compound; symmetry; system; functional; remark; result
InGaZnO4; P2/m; interstitial O next to interstitial O, with its cations ordered, in its lowest form at each charge; DD-r2SCAN; "the pair may not be bound; not checked against measurements"; "(2+/0) defect level above the top of the valence band 1.16 eV; pressure derivative of the (+2/0) level position above the valence-band maximum -20 meV/GPa; pressure coefficient of EC − ε(+2/0) 43 meV/GPa"
Pd_S point defect in a free-standing Cairo-pentagonal PdS2 monolayer; -; -; r2SCAN+rVV10 with spin–orbit coupling; such values missed their lab check; "(0/-) defect level above the top of the valence band 1.69 eV; (0/-) defect level below the bottom of the conduction band -0.28 eV; position of the 0/-1 defect transition level relative to E_vac -4.05 eV"
β-N4Si3; -; Si-site Bi, net spin 1 μB at charge 0 and 0 μB at charge -1, in a metastable form at charge 0; hybrid DFT (HSE06); "it has rearranged away from the named sites; one charge is never the lowest (negative U)"; "(0/-) defect level above the top of the valence band 1.73 eV; (0/-) defect level below the bottom of the conduction band 4.03 eV"
hexagonal La2O3; P-3m1; Sb on La's site; hybrid DFT (HSE06); "r2SCAN misplaces the host's 4f levels; the host's gap may be too narrow"; "(2+/0) defect level above the top of the valence band 2.45 eV; (2+/0) defect level below the bottom of the conduction band 2.83 eV"